Computed values

amorphous Al$_2$O$_3$ with 7.2×10¹⁴ OH/cm², reaction O-H* + MoO2Cl2 → O-MoO2Cl* + HCl at a full inhibitor layer of benzenethiol (bound by PhSH + OH* → C6H5S* + H2O; 2.7 per nm²), less one molecule per cell,, at a gas pressure of 10 Pa, in a 1.11 nm² simulation cell / transition-state theory on rev-vdW-DF2//r2SCAN+rVV10 (remark: not checked against measurements; one patch of a glass that a learned potential made; the slab has a lower form; with estimated vibrations) / log10 of the net turnover frequency in s⁻¹ at 250 °C, neglecting competing reactions: -2.7 / log10 of the net turnover frequency in s⁻¹ at 400 °C, neglecting competing reactions: -2.2 / log10 of the net turnover frequency in s⁻¹ at 550 °C, neglecting competing reactions: -1.8
amorphous Si3N4 with 4.3 NH2 and 4.3 NH per nm², reaction [CHO2]* + MoO2Cl2 → Cl* + [CHO2]MoO2Cl at a full inhibitor layer of HCOOH (bound by HCOOH + NH2* → CHO2* + NH3; 4.3 per nm²), less one molecule per cell,, 1.16 nm² cell, gas at 10 Pa / transition-state theory on rev-vdW-DF2//r2SCAN+rVV10 (remark: not checked against measurements; an unconfirmed saddle; its edge-sharing tetrahedra may be unusually reactive; one patch of a glass that a learned potential made; the separated products may be too high; the slab has a lower form; with estimated vibrations) / log10 of the net turnover frequency in s⁻¹ at 250 °C, neglecting competing reactions: -6.7 / log10 of the net turnover frequency in s⁻¹ at 400 °C, neglecting competing reactions: -5.2 / log10 of the net turnover frequency in s⁻¹ at 550 °C, neglecting competing reactions: -4.2
clean (111) surface of copper, reaction AlHMe2 → AlHMe* + Me* (AlHMe2 = hydridodimethylaluminium), at a gas pressure of 10 Pa, in a 0.88 nm² simulation cell / transition-state theory on r2SCAN+rVV10 (remark: this method missed its lab check on sticking probabilities; the product can fall back, so it assumes a further step that takes 1 s; with estimated vibrations) / log10 of the net turnover frequency in s⁻¹ at 150 °C, neglecting competing reactions: -2.0 / log10 of the net turnover frequency in s⁻¹ at 250 °C, neglecting competing reactions: -1.6 / log10 of the net turnover frequency in s⁻¹ at 350 °C, neglecting competing reactions: -1.3 / log10 of the net turnover frequency in s⁻¹ at 450 °C, neglecting competing reactions: -1.7
amorphous HfO$_2$ with 6.7×10¹⁴ OH/cm², reaction O-H* + Ti(NMe2)4 → O-Ti(NMe2)3* + HNMe2 (Ti(NMe2)4 = tetrakis(dimethylamido)titanium), at a gas pressure of 10 Pa, in a 1.19 nm² simulation cell / transition-state theory on rev-vdW-DF2//r2SCAN+rVV10 (remark: this method missed its lab check on sticking probabilities; includes a rearrangement of the surface; one patch of a glass that a learned potential made; other bonds change too) / log10 of the net turnover frequency in s⁻¹ at 150 °C, neglecting competing reactions: 4.2 / log10 of the net turnover frequency in s⁻¹ at 250 °C, neglecting competing reactions: 4.2 / log10 of the net turnover frequency in s⁻¹ at 350 °C, neglecting competing reactions: 3.9 / log10 of the net turnover frequency in s⁻¹ at 450 °C, neglecting competing reactions: 2.9
clean (0001) surface of ruthenium, reaction [CH3O3S]* + Hf(NMe2)4 → NMe2* + [CH3O3S]Hf(NMe2)3* (Hf(NMe2)4 = tetrakis(dimethylamido)hafnium) at a full inhibitor layer of methanesulfonic acid (bound by MeSO3H → CH3SO3* + ½ H2; 5.7 per nm²), less one molecule per cell,, at a gas pressure of 10 Pa, in a 1.57 nm² simulation cell / transition-state theory on rev-vdW-DF2//r2SCAN+rVV10 (remark: not checked against measurements; a chelated product may be lower; with estimated vibrations) / log10 of the net turnover frequency in s⁻¹ at 150 °C, neglecting competing reactions: -19.4 / log10 of the net turnover frequency in s⁻¹ at 250 °C, neglecting competing reactions: -17.0 / log10 of the net turnover frequency in s⁻¹ at 350 °C, neglecting competing reactions: -15.3
clean (110) surface of tungsten, reaction Hf(NMe2)4 → Hf(NMe2)3* + NMe2* (Hf(NMe2)4 = tetrakis(dimethylamido)hafnium) at a full inhibitor layer of thiophene (bound by thiophene → C4H4S*; 2.7 per nm²), at a gas pressure of 10 Pa, in a 1.48 nm² simulation cell / transition-state theory on optB88-vdW//r2SCAN+rVV10 (remark: not checked against measurements; other bonds change too; the product can fall back, so it assumes a further step that takes 1 s; with estimated vibrations) / log10 of the net turnover frequency in s⁻¹ at 150 °C, neglecting competing reactions: -13.1 / log10 of the net turnover frequency in s⁻¹ at 250 °C, neglecting competing reactions: -11.9 / log10 of the net turnover frequency in s⁻¹ at 350 °C, neglecting competing reactions: -11.5
SiOCH, modeled as methylated amorphous SiO$_2$ with 2.8 Si-CH$_3$ and 1.4 OH per nm², reaction [C5H8O2]H* + RuO4 → [C5H8O2]ORuO2(OH)* at a full inhibitor layer of pivalic acid (bound by tBuCOOH + OH* → C5H9O2* + H2O; 0.7 per nm²), at a gas pressure of 10 Pa, in a 1.45 nm² simulation cell / transition-state theory on optB88-vdW//r2SCAN+rVV10 (remark: not checked against measurements; one patch of a glass that a learned potential made; the slab may have a lower form; with estimated vibrations) / log10 of the net turnover frequency in s⁻¹ at 150 °C, neglecting competing reactions: -6.2 / log10 of the net turnover frequency in s⁻¹ at 250 °C, neglecting competing reactions: -5.0 / log10 of the net turnover frequency in s⁻¹ at 350 °C, neglecting competing reactions: -4.6
clean (110) surface of molybdenum, reaction C5H14NSi* + H2 → SiMe3(NMe2) + H* at a full inhibitor layer of (dimethylamino)trimethylsilane (bound by SiMe3(NMe2) → SiC5H14N* + ½ H2; 2.0 per nm²), at a gas pressure of 10 Pa, in a 1.54 nm² simulation cell / transition-state theory on optB88-vdW//r2SCAN+rVV10 (remark: r2SCAN+rVV10 missed its lab check on layers' densities and losses; the loss may only thin the layer) / log10 of the net turnover frequency in s⁻¹ at 150 °C, neglecting competing reactions: -0.5 / log10 of the net turnover frequency in s⁻¹ at 250 °C, neglecting competing reactions: 1.2 / log10 of the net turnover frequency in s⁻¹ at 350 °C, neglecting competing reactions: 1.4 / log10 of the net turnover frequency in s⁻¹ at 450 °C, neglecting competing reactions: 1.6
amorphous MoO3 with 4.1 OH per nm² (a model of molybdenum's native oxide), reaction Ru(EtCp)(NC4H4) → RuC11H13N(H)* (in which the surface's O-H bond parts, with what it took from the surface in brackets; Ru(EtCp)(NC4H4) = (ethylcyclopentadienyl)(pyrrolyl)ruthenium), 1.46 nm² cell, gas at 10 Pa / transition-state theory on optB88-vdW//r2SCAN+rVV10 (remark: r2SCAN+rVV10 missed its lab check on sticking probabilities; a higher saddle may lie on the way; no saddle was found; one patch of a glass that a learned potential made; the product can fall back, so it assumes a further step that takes 1 s) / log10 of the net turnover frequency in s⁻¹ at 150 °C, neglecting competing reactions: 4.2 / log10 of the net turnover frequency in s⁻¹ at 250 °C, neglecting competing reactions: 3.4 / log10 of the net turnover frequency in s⁻¹ at 350 °C, neglecting competing reactions: 0.5 / log10 of the net turnover frequency in s⁻¹ at 450 °C, neglecting competing reactions: -1.6
Cu2O(100) with 5.6 bridging OH per nm² (a model of copper's native oxide), reaction O-H* + HfCp2Cl2 → O-Hf(C5H5)2Cl* + HCl (HfCp2Cl2 = dichlorobis(cyclopentadienyl)hafnium), 1.43 nm² cell, gas at 10 Pa / transition-state theory on optB88-vdW//r2SCAN+rVV10 (remark: r2SCAN+rVV10 missed its lab check on sticking probabilities) / log10 of the net turnover frequency in s⁻¹ at 150 °C, neglecting competing reactions: 4.1 / log10 of the net turnover frequency in s⁻¹ at 250 °C, neglecting competing reactions: 3.8 / log10 of the net turnover frequency in s⁻¹ at 350 °C, neglecting competing reactions: 3.1 / log10 of the net turnover frequency in s⁻¹ at 450 °C, neglecting competing reactions: 2.5
hydroxylated ($\bar{1}$11) surface of monoclinic ZrO$_2$, with 4.5 bridging OH groups per nm², reaction aniline → NHPh* + H* (by N-H scission), at a gas pressure of 10 Pa, in a 1.33 nm² simulation cell / transition-state theory on optB88-vdW//r2SCAN+rVV10 (remark: r2SCAN+rVV10 missed its lab check on sticking probabilities; includes a rearrangement of the surface; the product can fall back, so it assumes a further step that takes 1 s; with estimated vibrations) / log10 of the net turnover frequency in s⁻¹ at 150 °C, neglecting competing reactions: -9.9 / log10 of the net turnover frequency in s⁻¹ at 250 °C, neglecting competing reactions: -8.1 / log10 of the net turnover frequency in s⁻¹ at 350 °C, neglecting competing reactions: -7.9 / log10 of the net turnover frequency in s⁻¹ at 450 °C, neglecting competing reactions: -8.8
clean TiN(100), reaction [C5HF6O2]* + Ru(tmm)(CO)3 → [C5HF6O2]Ru(tmm)(CO)2* + CO (Ru(tmm)(CO)3 = tricarbonyl(trimethylenemethane)ruthenium) at a full inhibitor layer of hexafluoroacetylacetone (enol) (bound by Hhfac → C5HO2F6* + ½ H2; 2.8 per nm²), at a gas pressure of 10 Pa, in a 1.78 nm² simulation cell / transition-state theory on optB88-vdW//r2SCAN+rVV10 (remark: not checked against measurements; from a constrained structure, not a true saddle; its electronic state is in doubt; the final products' energy is unknown; with estimated vibrations) / log10 of the net turnover frequency in s⁻¹ at 150 °C, neglecting competing reactions: -65.7 / log10 of the net turnover frequency in s⁻¹ at 250 °C, neglecting competing reactions: -53.6 / log10 of the net turnover frequency in s⁻¹ at 350 °C, neglecting competing reactions: -45.3
amorphous TiO2 with 4.1 OH per nm², reaction [C2H3O2]* + Ru(tmm)(CO)3 → [C2H3O2]Ru(tmm)(CO)2* + CO (Ru(tmm)(CO)3 = tricarbonyl(trimethylenemethane)ruthenium) at a full inhibitor layer of acetic acid (bound by AcOH + OH* → C2H3O2* + H2O; 4.1 per nm²), 1.46 nm² cell, gas at 10 Pa / transition-state theory on HSE06-D3(BJ)//r2SCAN+rVV10 (remark: not checked against measurements; an unconfirmed saddle; one patch of a glass that a learned potential made; with estimated vibrations) / log10 of the net turnover frequency in s⁻¹ at 150 °C, neglecting competing reactions: -14.5 / log10 of the net turnover frequency in s⁻¹ at 250 °C, neglecting competing reactions: -11.9 / log10 of the net turnover frequency in s⁻¹ at 350 °C, neglecting competing reactions: -10.1